Simulation summary

CdPbSe2 in R-3m, on the lattice of PbHgSe2 / r2SCAN meta-GGA / calculated band gap 0.7 eV
Mg2AsI in R3m, -1.5% biaxial strain in the (0001) plane / HSE06@PBE / calculated band gap 1.5 eV
paraelectric lithium metaniobate, at 9 GPa / PBE+rVV10L / calculated band gap 2.7 eV; vs experiment: LiNbO3 (R3c) at ambient pressure: band gap 4.0 eV (approximate value)
Hf3WGe3Si5 in P2, on the lattice of Ti3WGe3Si5 / DFT (PBE) / calculated band gap 0.0 eV
Co7Fe in P4/mmm / r2SCAN meta-GGA / calculated band gap 0.0 eV
TiMo in Pm-3m, on the lattice of WMo / MS2 / calculated band gap 0.0 eV
SnSiO4 in Imm2 / DFT (PBE) / calculated band gap 2.5 eV
MoW3Se6Te2 in Pmm2, -1% uniaxial strain along [001] / r2SCAN meta-GGA / calculated band gap 0.8 eV
HfGeSi4N8 in I-4, +0.5% uniaxial strain along [001] / HSE06@PBE / calculated band gap 3.9 eV
TiSiO4 (titanium orthosilicate) in P2, +2.25% uniaxial strain along [010], other dimensions held / AM05 / calculated band gap 3.9 eV
Co3SrO4 in Pm-3m / r2SCAN+rVV10 / calculated band gap 0.0 eV
Mo4Se7Te in Cm, +2% uniaxial strain along [001] / HSE06@PBE / calculated band gap 1.2 eV
In2TeSe in P-6m2, +4.5% biaxial strain in the (0001) plane, other dimensions held / r2SCAN meta-GGA / calculated band gap 0.0 eV
Ga3SbPAs in P3m1 / PBE0 / calculated band gap 0.0 eV
Li2TaNbO6 in R-3, -1% uniaxial strain along [1-100] / HSE06@PBE / calculated band gap 4.8 eV
ScInSi2O7 in C2/m / HSE06 hybrid DFT / calculated band gap 5.4 eV